r²SCAN run on Li3TaTe4 [P-43m] finished: hole mass (harmonic mean over directions) = 1.190 m_e
SG4 run on CaLa2ZrO6 [R-3] finished: hole mass (harmonic mean over directions) = 1.954 m_e, shear modulus (Hill average) = 56.49 GPa, Young's modulus (Hill average) = 142.4 GPa, elastic constant C11 = 220.7 GPa, elastic constant C12 = 98.24 GPa
r²SCAN+D3(BJ)-ATM run on Rb2NaInI4 [P2/m] (remark: doubtful) finished: hole mass (harmonic mean over directions) = 1.126 m_e
r²SCAN+D3(BJ) run on Cs5Rb3Te4 [Pm] finished: hole mass (harmonic mean over directions) = 1.442 m_e
HLE17 run on SrSnTe2 [R-3m] finished: hole mass (harmonic mean over directions) = 0.411 m_e
r²SCAN run on Na2HfWO6 [R-3] (remark: doubtful) finished: hole mass (harmonic mean over directions) = 4.227 m_e
r²SCAN+D4 run on AuAsS2 [Pm] (remark: doubtful) finished: hole mass (harmonic mean over directions) = 0.949 m_e
r²SCAN run on BaSr2Pb3Se6 [C2/m] finished: hole mass (harmonic mean over directions) = 0.380 m_e, highest zone-centre vibration of the computed cell = 147.8 cm⁻¹
rVV10 run on Hf3SSe5 [P3m1] finished: hole mass (harmonic mean over directions) = 0.263 m_e
PBEsol run on Rb2SeCl4IBr [I4mm] (remark: doubtful) finished: hole mass (harmonic mean over directions) = 1.115 m_e
PBEsol run on Hg2Zn4TeSSe4 [C2] finished: hole mass (harmonic mean over directions) = 0.096 m_e, shear modulus (Hill average) = 22.31 GPa, Young's modulus (Hill average) = 59.42 GPa, highest zone-centre vibration of the computed cell = 291.0 cm⁻¹, energy of mixing from HgZn2SSe2 and HgZn2TeSe2 in the Imm2 structure = 0.839 meV/atom, Poisson's ratio (Hill average) = 0.332
LMBJ run on InAl2GaAs2Sb2 [Pm] finished: hole mass (harmonic mean over directions) = 0.221 m_e
r²SCAN+rVV10 run on Sc3BiSeTe5 [Cm] (remark: doubtful) finished: hole mass (harmonic mean over directions) = 0.553 m_e
MGGAC run on Au2ZnSiTe4 [I-42m] finished: hole mass (harmonic mean over directions) = 0.173 m_e
r²SCAN run on KN3 [P4/mmm] finished: hole mass (harmonic mean over directions) = 2.004 m_e
PBEsol run on BaNb2O6 [P4/mmm] (remark: doubtful) finished: hole mass (harmonic mean over directions) = 1.296 m_e
r²SCAN+SOC run on CsTlTiCl5Br [Imm2] finished: hole mass (harmonic mean over directions) = 1.417 m_e
r²SCAN+D4 run on Cd4Zn2Se3STe2 [C2] finished: hole mass (harmonic mean over directions) = 0.250 m_e, energy of mixing from Cd2ZnS2Te and Cd2ZnSe2Te in the Imm2 structure = 1.312 meV/atom
MN15-L run on CsPbIrH6 [P3m1] finished: hole mass (harmonic mean over directions) = 3.995 m_e
MGGAC run on InAl2As3 [Pmn21] finished: hole mass (harmonic mean over directions) = 0.412 m_e
PBEsol run on Sr2NF [Fd-3m] (remark: doubtful) finished: hole mass (harmonic mean over directions) = 5.581 m_e
HLE17 run on BaSbO3 [C2/m] (remark: doubtful) finished: hole mass (harmonic mean over directions) = 0.731 m_e
PBEsol run on LiSb3O4Cl2 [Amm2] finished: hole mass (harmonic mean over directions) = 0.834 m_e, shear modulus (Hill average) = 27.06 GPa, Young's modulus (Hill average) = 69.84 GPa, Poisson's ratio (Hill average) = 0.291, longitudinal speed of sound in a polycrystal = 4.194 km/s
PBEsol run on TlIn3Br4 [Cmmm] (remark: doubtful) finished: hole mass (harmonic mean over directions) = 0.228 m_e
PBEsol run on TlIn2H3F6 [C2/m] (remark: doubtful) finished: hole mass (harmonic mean over directions) = 2.241 m_e
PBEsol run on BVO4 [I41/amd] finished: hole mass (harmonic mean over directions) = 1.869 m_e, shear modulus (Hill average) = 175.3 GPa, Young's modulus (Hill average) = 433.5 GPa, elastic constant C11 = 522.9 GPa, elastic constant C12 = 61.46 GPa
WC run on K3AgCl4 [Cmmm] (remark: doubtful) finished: hole mass (harmonic mean over directions) = 4.225 m_e
PBEsol+D3(BJ) run on Zn2SnGePAs3 [P1] finished: hole mass (harmonic mean over directions) = 0.093 m_e
r²SCAN run on ordered Zn0.75Cd0.25S0.25Se0.5Te0.25 [Cm] finished: hole mass (harmonic mean over directions) = 0.288 m_e, energy of mixing from Zn4SSe2Te and Cd4SSe2Te in the Cm structure = 10.53 meV/atom
r²SCAN+SOC run on CdCoS2 [P-4m2] (remark: not the ground state) finished: hole mass (harmonic mean over directions) = 1.043 m_e, largest spin moment on one atom = 2.531 μB, largest orbital moment on one atom, in size = 0.091 μB
PBEsol run on TiSn2C3 [P63mc] finished: hole mass (harmonic mean over directions) = 0.496 m_e, shear modulus (Hill average) = 67.06 GPa, Young's modulus (Hill average) = 174.3 GPa, elastic constant C11 = 265.4 GPa, elastic constant C12 = 108.2 GPa
HSE06 run on Ba2HFCl2 [P-4m2] (remark: doubtful) finished: hole mass (harmonic mean over directions) = 3.752 m_e